{"formula": "VMoP2", "sg": "P-3m1, trigonal", "xc": "DFT (PBEsol)", "average volume per atom [A^3/atom]": 13.5}